{"compound": "ScZr2Ir3", "space_group": "P-3m1", "method": "r2SCAN meta-GGA", "mean Sc Bader volume [Å^3]": 9.8, "mean Zr Bader volume [Å^3]": 12.5, "mean Ir Bader volume [Å^3]": 23.5}
{"compound": "TiVAl2", "space_group": "I4/mmm", "method": "r2SCAN meta-GGA", "mean Ti Bader volume [Å^3]": 12.0, "mean V Bader volume [Å^3]": 14.8, "mean Al Bader volume [Å^3]": 17.2}
{"compound": "SrAgZn2", "space_group": "R3m", "method": "r2SCAN meta-GGA", "mean Sr Bader volume [Å^3]": 22.2, "mean Ag Bader volume [Å^3]": 27.6, "mean Zn Bader volume [Å^3]": 22.2}
{"compound": "Ta6CoGa2", "space_group": "P-62m", "method": "r2SCAN meta-GGA", "mean Ta Bader volume [Å^3]": 16.4, "mean Co Bader volume [Å^3]": 15.1, "mean Ga Bader volume [Å^3]": 17.2}